{"compound": "SnGe3Se2Te2", "space_group": "Pm", "system": "neutral interstitial Li, 32-site supercell", "method": "DFT (PBE)", "theoretical width of the largest electronic gap close to E_F [eV]": 0.419, "theoretical energy gap between occupied and unoccupied states [eV]": 0.000}
{"compound": "Li2AgSn", "space_group": "F-43m", "system": "(110) surface, 4.7 Å film", "method": "DFT (PBE)", "average nearest-neighbor distance [Å]": 2.736, "film thickness (nucleus to nucleus) [Å]": 2.483, "shortest nearest-neighbor distance [Å]": 2.710}
{"compound": "3R-CaSi2", "system": "Sb atom occupying a Si lattice site, 6.25% Sb-doped, under -1.2% (0001) epitaxial strain", "method": "DFT (PBE)", "density of states N(E) averaged over approximately E_F ± 0.4 eV [states/eV per atom]": 0.277}
{"compound": "Ge2SiN4", "space_group": "I-42d", "system": "neutral Li interstitial, 28-atom cell, from the pure elements", "method": "PBE+D3(BJ)", "defect formation energy [eV]": 2.41}